{"compound": "CsMoP2S7", "space_group": "C2", "method": "r2SCAN meta-GGA", "volume per atom [Å3/atom]": 26.9}
{"compound": "NaYAu2", "space_group": "Cmcm", "method": "DFT (PBE)", "volume per atom [Å3/atom]": 23.0}
{"compound": "Lu3TaO7", "space_group": "R3m", "method": "r²SCANh", "volume per atom [Å3/atom]": 15.6}
{"compound": "TlCoF4", "space_group": "P4/mmm", "method": "r²SCAN+U", "volume per atom [Å3/atom]": 15.6}
{"compound": "ThV2O6", "space_group": "Cmmm", "method": "r2SCAN meta-GGA", "volume per atom [Å3/atom]": 12.1}
{"compound": "RbScInSe3", "space_group": "C2/m", "method": "r²SCAN+rVV10", "volume per atom [Å3/atom]": 30.3}
{"compound": "cesium hexafluoroplatinate(IV) (Cs2PtF6)", "space_group": "P-3m1", "method": "DFT (PBE)", "volume per atom [Å3/atom]": 20.4}
{"compound": "Co3NTe", "space_group": "Fd-3m", "method": "DFT (PBEsol)", "volume per atom [Å3/atom]": 12.1}
{"compound": "BaSrPdF6", "space_group": "Aea2", "method": "r2SCAN meta-GGA", "volume per atom [Å3/atom]": 16.9}
{"compound": "Gd2YO3Cl3", "space_group": "Pmmn", "method": "DFT (PBE)", "volume per atom [Å3/atom]": 17.6}
{"compound": "Zr10Fe10Si10H9", "space_group": "P-4", "method": "DFT (PBEsol)", "volume per atom [Å3/atom]": 11.8}
{"compound": "NiFeS4", "space_group": "P21/c", "method": "DFT (PBE)", "volume per atom [Å3/atom]": 14.1}
{"compound": "CsNa2Bi", "space_group": "Fm-3m", "method": "r²SCAN+rVV10", "volume per atom [Å3/atom]": 33.6}
{"compound": "Ba4PdH2F6", "space_group": "I4/mmm", "method": "r²SCAN+rVV10", "volume per atom [Å3/atom]": 18.9}
{"compound": "Hf6PtAl2", "space_group": "P-62m", "method": "r2SCAN meta-GGA", "volume per atom [Å3/atom]": 20.1}
{"compound": "ZrIrZnAl", "space_group": "F-43m", "method": "r²SCANh", "volume per atom [Å3/atom]": 15.8}